CdHgZnS3 (space group P3m1) by PBEsol → average electron effective mass 0.06 mₑ
orthorhombic Zn4SSe2Te (space group Pmm2) by vdW-DF-cx → average electron effective mass 0.11 mₑ
cubic Li3SbS4 (space group I-43m) by LAK → average electron effective mass 1.35 mₑ
monoclinic tungsten molybdenum sulfide WMo2S6 (space group Cm), +1.5% biaxial strain in the (001) plane by GFN1-xTB (tight binding) (remark: doubtful) → average electron effective mass 0.70 mₑ
wurtzite H4NF by PBEsol+D3 → average electron effective mass 0.62 mₑ
cubic strontium aluminum bismuth oxide Sr2AlBiO6 (space group Fm-3m), at 6 GPa by r²SCAN → average electron effective mass 0.24 mₑ
orthorhombic magnesium cadmium zinc oxide Mg3Cd3Zn2O8 (space group Pmm2), +3% biaxial strain in the (001) plane, other dimensions held by PBE → average electron effective mass 0.17 mₑ
tetragonal rubidium bismuth arsenide Rb6BiAs (space group P4/mmm), at 4.5 GPa by PBE → average electron effective mass 0.13 mₑ